Calculated properties

With HSE06+D3, we obtain for In2AlTeSe2 (Cm) an atomic volume of 30.5 Å³ per atom.
With HSE06, we obtain for the Y4RuPt3(110) surface (P4/mmm) (7.3 Å film) (remark: doubtful: it includes the strain energy of another functional's geometry) a surface energy γ of 1.34 J/m2.
Calculations on a neutral Pt vacancy in a sheet of MnPt2Se6 (27-atom cell) with PBEsol (remark: doubtful) yield an E_vac − E_VBM of 5.13 eV.
With SCAN, we obtain for V4AlB5 (Amm2) a density of electronic states g(E) within roughly 0.4 eV on either side of the Fermi level of 0.427 states/eV per atom.